Computed values

compound, symmetry, system, theory, remark, highest Γ-point phonon frequency [cm⁻¹]
C20H10N2, No. 2, at p = 4 GPa, PET-OMat-S+D3(BJ) (machine-learned potential), without LO-TO splitting, 3208
KUF6, No. 148, -, LDA+U, doubtful; without LO-TO splitting, 602
CsCdAs3O6, No. 146, -, MACE-MPA-0 (machine-learned potential), without LO-TO splitting, 778
MgHg3S2Se2, No. 166, -, SevenNet-l3i5 (machine-learned potential), without LO-TO splitting, 224